- the reaction Rh(hfac)(CO)2* + O* → Rh(hfac)(CO)* + CO2* on Rh(111), hfac: hexafluoroacetylacetonate: RPBE//rev-vdW-DF2 (remark: the saddle is only one stage's, and another may be higher; DFT didn't follow the whole path) barrier height from the separately adsorbed reactants 1.43 eV
- reaction MoO2(acac)2* + H* → MoO2(acac)* + Hacac* on Mo(110), Hacac: acetylacetone (enol), acac: acetylacetonate: optB88-vdW//rev-vdW-DF2 (remark: the same calculation in rev-vdW-DF2 missed its lab check; the saddle is only one stage's, and another may be higher; DFT didn't follow the whole path) barrier height from the separately adsorbed reactants 1.80 eV